| formula | system | method | remark | result |
|---|---|---|---|---|
| dissociation step Al(C5H7O2)* → Al* + C5H7O2* (C5H7O2 = acetylacetonate) on Ir(111) | acac: acetylacetonate | harmonic transition-state theory on rev-vdW-DF2 | this method missed its lab check on barriers; DFT didn't follow the whole path | decadic logarithm of the forward rate coefficient in s⁻¹ at 200 °C -9.3; decadic logarithm of the forward rate coefficient in s⁻¹ at 300 °C -5.7; decadic logarithm of the forward rate coefficient in s⁻¹ at 400 °C -3.2; lg(k_rev/s⁻¹) at 300 °C, site-normalised, unit coverages 8.7 |
| reaction Ru(acac)3* → Ru(CH3C(O)CHC(CH2)O)(acac)2* + H* on Ru(0001) precovered with 5.0 O per nm² | 1.59 nm² cell, acac: acetylacetonate | harmonic transition-state theory on RPBE//rev-vdW-DF2 | may be too fast, as any rise to the separated fragments isn't counted; the reactant is unbound in this method, so this means little | decadic logarithm of the forward rate coefficient in s⁻¹ at 200 °C 11.9; decadic logarithm of the forward rate coefficient in s⁻¹ at 300 °C 12.0; decadic logarithm of the forward rate coefficient in s⁻¹ at 400 °C 12.1 |
| reaction Rh(acac)3* → Rh(CH3C(O)CHC(CH2)O)(acac)2* + H* on Rh(111) precovered with 5.1 O per nm² | 1.57 nm² cell, acac: acetylacetonate | harmonic transition-state theory on r²SCAN+rVV10//rev-vdW-DF2 | the same calculation in rev-vdW-DF2 missed its lab check on clean surfaces' barriers; the slab's lower magnetic state isn't used; may be too fast, as any rise to the separated fragments isn't counted | decadic logarithm of the forward rate coefficient in s⁻¹ at 200 °C 11.1; decadic logarithm of the forward rate coefficient in s⁻¹ at 300 °C 11.4; decadic logarithm of the forward rate coefficient in s⁻¹ at 400 °C 11.7 |
| reaction Hf(N(CH3)2)(NH3)* → Hf(N(CH3)2)* + NH3* on Hf/N-terminated HfN(100) | - | harmonic transition-state theory on optB88-vdW//rev-vdW-DF2 | the same calculation in rev-vdW-DF2 missed its lab check on barriers; the program warned about an electronic state | decadic logarithm of the forward rate coefficient in s⁻¹ at 200 °C 3.0; decadic logarithm of the forward rate coefficient in s⁻¹ at 300 °C 4.6; decadic logarithm of the forward rate coefficient in s⁻¹ at 400 °C 5.7; lg(k_rev/s⁻¹) at 300 °C, site-normalised, unit coverages 5.8 |
| the reaction CH3N(CH2)NH2* → CH3NCH2* + NH2* on Mo/N-terminated β-Mo2N(001) | - | harmonic transition-state theory on optB88-vdW//rev-vdW-DF2 | the same calculation in rev-vdW-DF2 missed its lab check on barriers | decadic logarithm of the forward rate coefficient in s⁻¹ at 200 °C 11.2; decadic logarithm of the forward rate coefficient in s⁻¹ at 300 °C 11.6; decadic logarithm of the forward rate coefficient in s⁻¹ at 400 °C 11.9; lg(k_rev/s⁻¹) at 300 °C, site-normalised, unit coverages -6.9 |
| Al(C2H5)2I(ads) → Al(C2H5)2(ads) + I(ads) on Al-terminated Al3Ta(110) | - | harmonic transition-state theory on optB88-vdW//rev-vdW-DF2 | the same calculation in rev-vdW-DF2 missed its lab check on barriers | decadic logarithm of the forward rate coefficient in s⁻¹ at 200 °C 9.2; decadic logarithm of the forward rate coefficient in s⁻¹ at 300 °C 9.7; decadic logarithm of the forward rate coefficient in s⁻¹ at 400 °C 10.1; lg(k_rev/s⁻¹) at 300 °C, site-normalised, unit coverages 11.1; log₁₀ of the surface reaction probability per collision from the gas phase at 300 °C 0.0 |
| reaction MoCp(CO)2(NO)* → MoCp(CO)2* + NO* on Mo(110) precovered with 1.7 (Cp) per nm² | 1.75 nm² surface supercell | harmonic transition-state theory on r²SCAN+rVV10//rev-vdW-DF2 | the same calculation in rev-vdW-DF2 missed its lab check on clean surfaces' barriers; an adsorbed state may be short-lived; it may split as it lands; the barrier may be too high, as the path starts above the reactants' lowest state; may be too fast, as any rise to the separated fragments isn't counted | decadic logarithm of the forward rate coefficient in s⁻¹ at 200 °C 6.4; decadic logarithm of the forward rate coefficient in s⁻¹ at 300 °C 7.5; decadic logarithm of the forward rate coefficient in s⁻¹ at 400 °C 8.3 |
| CHCHCCHC(ads) → CCHCCHC(ads) + H(ads) on the Ni(111) surface | - | harmonic transition-state theory on r²SCAN+rVV10//rev-vdW-DF2 | the same calculation in rev-vdW-DF2 missed its lab check on barriers | decadic logarithm of the forward rate coefficient in s⁻¹ at 200 °C 5.8; decadic logarithm of the forward rate coefficient in s⁻¹ at 300 °C 7.1; decadic logarithm of the forward rate coefficient in s⁻¹ at 400 °C 8.0; lg(k_rev/s⁻¹) at 300 °C, site-normalised, unit coverages 8.2 |
| Al(C2H5)Cl* fragmentation step giving AlCl* + C2H5* on a NiAl(110) slab with an Al/Ni mixed termination | - | harmonic transition-state theory on optB88-vdW//rev-vdW-DF2 | the same calculation in rev-vdW-DF2 missed its lab check on barriers | decadic logarithm of the forward rate coefficient in s⁻¹ at 200 °C 4.5; decadic logarithm of the forward rate coefficient in s⁻¹ at 300 °C 5.8; decadic logarithm of the forward rate coefficient in s⁻¹ at 400 °C 6.8; lg(k_rev/s⁻¹) at 300 °C, site-normalised, unit coverages 10.6 |
| reaction Al(acac)(CH3)* → Al(acac)* + CH3* on Al/Sc-terminated Al3Sc(111) | acac: acetylacetonate | harmonic transition-state theory on optB88-vdW//rev-vdW-DF2 | the same calculation in rev-vdW-DF2 missed its lab check on barriers | decadic logarithm of the forward rate coefficient in s⁻¹ at 200 °C 0.5; decadic logarithm of the forward rate coefficient in s⁻¹ at 300 °C 2.8; decadic logarithm of the forward rate coefficient in s⁻¹ at 400 °C 4.3; lg(k_rev/s⁻¹) at 300 °C, site-normalised, unit coverages 7.7 |
| reaction Cu(cyclo[CCHCHCHCH])* → Cu* + cyclo[CCHCHCHCH]* on Al-terminated θ-CuAl2(001) | - | harmonic transition-state theory on r²SCAN+rVV10//rev-vdW-DF2 | the same calculation in rev-vdW-DF2 missed its lab check on barriers; the saddle has no imaginary mode on a rigid slab; the surface itself rearranges | decadic logarithm of the forward rate coefficient in s⁻¹ at 200 °C 11.5; decadic logarithm of the forward rate coefficient in s⁻¹ at 300 °C 11.7; decadic logarithm of the forward rate coefficient in s⁻¹ at 400 °C 11.8 |
| CH3CH2CH2CH3* → CH3CH2CH2CH2* + H* on the Ni/Si-terminated NiSi(010) surface (lattice parameters b < a < c) | - | harmonic transition-state theory on rev-vdW-DF2 | this method missed its lab check on barriers | decadic logarithm of the forward rate coefficient in s⁻¹ at 200 °C 0.1; decadic logarithm of the forward rate coefficient in s⁻¹ at 300 °C 2.1; decadic logarithm of the forward rate coefficient in s⁻¹ at 400 °C 3.5; lg(k_rev/s⁻¹) at 300 °C, site-normalised, unit coverages -2.2; log₁₀ of the surface reaction probability per collision from the gas phase at 300 °C -10.1 |